Crystal  Symmetry  Case  Theory  Remark  Result
amorphous InGaZnO₄ with a low mass density of 4.75 g cm⁻³  -  O atom (bonded to 2 In and 1 Zn; 3.38 Å from the defect) at an O vacancy holding two H (charge +2; as one H on metal and a hydroxyl; the missing O was bonded to 2 In and 1 Ga; nearest metals Ga at 1.7 Å, In at 2.0 Å, In at 2.4 Å, Ga at 3.3 Å and Zn at 3.8 Å)  HSE06 on r2SCAN geometries  such values missed their lab check; a learned potential made the glass  quadrupole coupling C_Q of ¹⁷O 3.98 MHz
atomic N on Ir(211)  -  -  RPBE//rev-vdW-DF2  the same calculation in rev-vdW-DF2 missed its lab check  formation energy (against NH3(g) and H2(g)) 0.47 eV
hydroxylated α-Al2O3(0001), with 15.3 bridging OH per nm²  -  O atom (bonded to Mo; accepting an H bond from O) of intact adsorbed MoOCl4, coverage 0.73 per nm²  HSE06 ΔSCF on r2SCAN+rVV10 geometries  not checked against measurements; a bond of the surface opens; less sure, as electrons probably drifted into a level that the hole pulls down  core-level O 1s binding-energy shift (relative to O bonded to Mo in gaseous MoOCl4) -3.23 eV
the gas-phase dissociative electron attachment e⁻ + SnMeCl2 → SnCl2⁻ + CH3  -  -  r2SCAN-D4//ωB97X-D3(BJ)  not checked against measurements  thermochemical threshold energy at 0 K -0.74 eV
interstitial H near the Si₃N₄/Si(001) interface  -  amorphous Si₃N₄ layer, 1.5 Å away from interface 1, bonded to 1 nitrogen when the charge is +1 and to 1 silicon when it is -1  TASK  one site in one model; the same calculation in HSE06 missed its lab check  transition level above valence band of Si (+1/-1) 0.66 eV
amorphous SiO2 with 4.1 OH per nm²  -  H2O adsorbed on a full inhibitor layer of bis(dimethylamino)dimethylsilane (bound by SiMe2(NMe2)2 + H* → SiC4H12N* + C2H7N; 2.1 per nm²), 1.45 nm² cell  transition-state theory on r2SCAN+rVV10  this method missed its lab check on layers' densities and losses; one patch of a glass that a learned potential made; the slab has a lower form  Arrhenius activation energy of molecular desorption (250 °C) 0.66 eV; log10 of the prefactor of molecular desorption in s⁻¹ (250 °C) 17.0; log10 of the rate constant of molecular desorption in s⁻¹ (150 °C) 9.2; log10 of the rate constant of molecular desorption in s⁻¹ (250 °C) 10.7; log10 of the rate constant of molecular desorption in s⁻¹ (350 °C) 11.7; log10 of the rate constant of molecular desorption in s⁻¹ (450 °C) 12.4
CuAu-I ordered In₀.₅Ga₀.₅As  -  missing In atom (v_In), net spin moment: 2 μB for charge -1, 1 μB for charge -2  DD-r2SCAN + one-dimensional multiphonon theory with HSE06 coupling  other routes probably dominate; such values missed their lab check badly, and real capture can be far faster  direct multiphonon capture cross-section at 300 K (electron capture at charge -1) 2.2e-22 cm²
hydrogen interstitial (H_i) in amorphous In-Zn oxide with In:Zn = 1:3  -  charge -1 (hydroxyl), O–Zn bond lengths 1.91 and 1.93 Å, H to next O 1.72 Å  DFT (r2SCAN)  a learned potential made the glass; this method's wavenumbers just missed their lab check  harmonic O-H stretch wavenumber 3372 cm-1; O-H bond length 0.981 Å; Bader charge of H 0.61 e
wurtzite Al0.75Sc0.25N with compensating vacancies on 4.17% of the cation sites and compensating vacancies on 4.17% of the N sites  -  stress-free, one quasi-random Al34Sc12N46 cell  DFT (PBEsol)  the same calculation in r2SCAN+rVV10 missed its lab check  electromechanical coupling kt² 29.1 %
4H-SiC  P63mc  interstitial Pt, net spin 1 μB at charge +1 and 0 μB at charge 0  HISS  such values missed their lab check  relaxation energy (charge +1, from the geometry of charge 0) 0.54 eV; Huang Rhys factor (charge +1, from the geometry of charge 0) 20; effective phonon energy (charge +1, along the +1/0 configuration coordinate) 24 meV; relaxation energy (charge 0, from the geometry of charge +1) 0.89 eV; Huang Rhys factor (charge 0, from the geometry of charge +1) 19; effective phonon energy (charge 0, along the +1/0 configuration coordinate) 45 meV
La in place of Zr paired with a vacancy of O at the 180° domain wall on (100) in polar orthorhombic (Pca21) ZrO2  -  with the tetragonal pattern kept and the polar layers in register, charge +1, defect at (0, 0, 0) and (0.25, -0.25, 0.25) of the non-polar parent's cell, 3-fold O site, one defect per 51 Å² of wall  PBEsol on r2SCAN+rVV10 geometries  not checked against measurements; the defect changes its form as the wall passes; the defect's form is only metastable; uncorrected for its images' field, which can attract the wall  size of its energy difference between the two domains 0.399 eV
the Σ3 (112) twin boundary in B20 CoSi  -  -  r2SCAN + Landauer transport  this method missed its lab check on pure metals' clean boundaries; sensitive to the cell, as the crystal has few channels  specific resistance 38.3 fΩ m²; mean electron reflection probability 71.8 %; Landauer conductance per area 0.01875 ×10¹⁵ S/m²